Simulation summary

With a mean-field microkinetic model on rev-vdW-DF2 (worse than guessing on published processes), we obtain for thermal ALD of TiSi2 on Si/Ti-terminated C54-TiSi2(131) (axes a < b < c) from TiI4, then Si2H6 (doses: 10 Pa for 2 s then 100 Pa for 10 s, with 5 s purges) (remark: this model missed its lab check; some by-products' volatility is assumed; saturation is unsure, as dense layers rebuild the surface; rests on which adsorbates are assumed to crowd each other; by-products leave only because the model's crowding weakens their binding) a T_max of the ALD window (temperature scan from 50 to 400 °C) of 400 °C.